Calculated properties

compound; symmetry; case; method; remark; result
β-Sn; I41/amd; +1.6% biaxial strain in the (001) plane; GFN1-xTB (tight binding); -; "energy difference ΔE with respect to the unstrained lattice 9.289 meV per atom; average in-plane stress (tensile positive) 4.086 GPa"
Al1 In1 O3; No. 160; +2.4% (0001) biaxial strain; MACE-MPA-0 (machine-learned potential); -; "energy difference ΔE with respect to the unstrained lattice 12.21 meV per atom; average in-plane stress (tensile positive) 6.936 GPa"
cubic boron phosphide; -; (001) in-plane biaxial strain of +3%, no out-of-plane cell relaxation; PET-OMat-S (machine-learned potential); -; "energy difference ΔE with respect to the unstrained lattice 23.55 meV per atom; average in-plane stress (tensile positive) 10.14 GPa"
Mg1 O2 Zn1; No. 187; ε = +2% along [11̄00], all other strain components zero; PET-OMat-S (machine-learned potential); -; "energy difference ΔE with respect to the unstrained lattice 2.641 meV per atom; uniaxial stress (tension positive) 3.574 GPa"
zinc-blende ZnSe; -; -1.6% (001) biaxial strain; Stillinger-Weber (force field); -; "energy difference ΔE with respect to the unstrained lattice 3.328 meV per atom; average in-plane stress (tensile positive) -1.483 GPa"
H1 Se1 Y1; No. 187; [112̄0] axis strained uniaxially by +0.8%; AM05; -; "energy difference ΔE with respect to the unstrained lattice 0.530 meV per atom; uniaxial stress (tension positive) 1.287 GPa"
zinc-blende CdTe; F-43m; +3% uniaxial strain along [001], other dimensions held; Stillinger-Weber (force field); -; "energy difference ΔE with respect to the unstrained lattice 4.192 meV per atom; uniaxial stress (tension positive) 1.284 GPa"
Nb₂AlC MAX phase; -; -3% (101̄0) biaxial strain; PET-OMat-S (machine-learned potential); -; "energy difference ΔE with respect to the unstrained lattice 29.07 meV per atom; average in-plane stress (tensile positive) -11.03 GPa"
wurtzite gallium nitride; No. 186; ε = -3% along [0001], all other strain components zero; GGA-PBEsol; -; energy difference ΔE with respect to the unstrained lattice 13.83 meV per atom
fluorite-type PtGa₂; No. 225; -2% (110) biaxial strain; LDA; doubtful; energy difference ΔE with respect to the unstrained lattice 6.408 meV per atom
antifluorite sodium telluride; -; [110] axis strained uniaxially by -1.6%; GGA-PBE; -; "energy difference ΔE with respect to the unstrained lattice 0.836 meV per atom; uniaxial stress (tension positive) -0.494 GPa"
potassium fluoride; No. 225; +3% (001) biaxial strain; PET-OMat-S (machine-learned potential); -; "energy difference ΔE with respect to the unstrained lattice 6.645 meV per atom; average in-plane stress (tensile positive) 1.631 GPa"